Benchmark for perovskite EuCrO3

Density. Calculations give 7.47 g/cm³ with r2SCAN+U. Experiment gives 7.604 g/cm³ (perovskite, from unit-cell volume).